Calculated properties

A surface O atom (bonded to 3 Mo, and to Si of the adsorbate; 0.3 Å above the adsorbate-free surface's top heavy atom) beside reacted SiCl4 (split into Cl3Si (on O) and Cl (on Mo)) on Mo(110), with half a layer of O in threefold hollows (2×1) (coverage 0.89 per nm²) was studied in r²SCAN+rVV10 (remark: other products may be lower), where its shortest O–Mo bond length equals 2.17 Å, its longest O-Mo bond distance equals 2.27 Å and its oxygen–silicon bond distance to the adsorbate equals 1.64 Å.